Simulation summary

## Hf2ZnC (space group R3m)
DFT-r2SCAN results
main component Vzz of the EFG tensor at Zn: -11.7 ×10²¹ V/m²
EFG asymmetry parameter η at the Zn site: 0.00
magnitude of the Zn quadrupole coupling constant: 34.4 MHz
highest-frequency Zn NQR line: 10.3 MHz
main component Vzz of the EFG tensor at C: 0.33 ×10²¹ V/m²
EFG asymmetry parameter η at the C site: 0.00